DFT results

Compound & Space group & Functional & Result \\
\hline
monoclinic AlC$_4$CoMn$_2$ & No. 5 & HSE06 & DOS within ~0.4 eV of E$_F$ 0.176 states/eV per atom; degree of spin polarisation around E$_F$ 92.71 %; maximum local spin moment 2.806 μB \\
Mg4Au2Ag3 & P-3m1 & MS0 & DOS within ~0.4 eV of E$_F$ 0.262 states/eV per atom \\